Simulation summary

compound & space group & method & magnetic moment [μB per atom] \\
\hline
HfTa$_{2}$O$_{7}$ & Pnna & r2SCAN meta-GGA & 0.00 \\